crystal, symmetry, functional, result, expt.
MgZnBeO₃, Pmn2₁, r2SCAN meta-GGA, formation enthalpy -2.44 eV atom⁻¹, -
LaRuSiO₅, P2₁2₁2₁, r2SCAN meta-GGA, calculated smallest valence-to-conduction band separation at the same k-point 0.22 eV, -
ZrAsF, P3̄m1, r2SCAN+rVV10, volume per atom 16.9 Å^3/atom, -
MoS (molybdenum monosulfide), Pnma, r2SCAN+rVV10, magnetization M 0.00 μB/atom, -
BiFe3O6, P212121, r2SCAN+U+rVV10, mass density 6.69 g cm⁻³; energy relative to competing phases 108 meV per atom, -
BaCr₂Te₄, C2/m, r2SCAN meta-GGA, volume per atom 29.9 Å^3/atom, -
MoMn₇As₆, Cm, r2SCAN+rVV10, magnetization M 0.77 μB/atom, -
Ca₃N₂ (calcium nitride), C2/m, r2SCAN meta-GGA, mass density 2.88 g cm⁻³; energy relative to competing phases 39 meV per atom; cohesive energy 4.08 eV atom⁻¹, Ca3N2 (Ia-3): density = 2.63 g/cm³ (288 to 298 K)
Be₃As₂ (beryllium arsenide), I4̄2d, "diffusion Monte Carlo on cohesion (with LDA's fixed nodes, against r2SCAN+rVV10)", cohesive energy correction ΔE_coh from diffusion quantum Monte Carlo -0.42 eV atom⁻¹, -
Cs₂MgGe₄, Imm2, r2SCAN meta-GGA, formation enthalpy -0.20 eV atom⁻¹, -
Ru₂AgGe, P2₁, r2SCAN meta-GGA, magnetization M 0.00 μB/atom, -
Li₁₄MgF₁₆, I4/mmm, r2SCAN meta-GGA, formation enthalpy -3.22 eV atom⁻¹, -